## LaRh6In5 [Cmmm, orthorhombic], (010) face, thickness t = 6.8 Å
MACE-MPA-0 (machine-learned potential) results
surface formation energy: 1.12 J m-2

## BaCa2Sn [Cmcm, orthorhombic], (001) face, thickness t = 13.5 Å
r2SCAN+SOC results
surface formation energy: 0.62 J m-2

## AgBSe2 [I-42d, tetragonal], (110) face, thickness t = 10.0 Å
vdW-DF-C09 results
remark: doubtful: it includes the strain energy of another functional's geometry
surface formation energy: 0.41 J m-2

## NiCuIn4 [P4/mmm, tetragonal], (101) face, thickness t = 10.7 Å
PBEsol results
surface formation energy: 0.96 J m-2

## Rh2Pd [P-3m1, trigonal], (0001) face, thickness t = 13.2 Å
WC results
remark: doubtful: it includes the strain energy of another functional's geometry
surface formation energy: 2.60 J m-2

## BaCu2P2 [I4/mmm, tetragonal], (101) face, thickness t = 11.3 Å
PBEsol results
surface formation energy: 0.86 J m-2

## La2Y3 [R-3m], (11-20) surface, 5.4 Å film
PET-OMAD-S (machine-learned potential) results
surface formation energy: 0.84 J m-2

## Rb2Co2NiS4 [Fmmm, orthorhombic], (110) face, thickness t = 7.3 Å
r2SCAN+rVV10 results
surface formation energy: 0.95 J m-2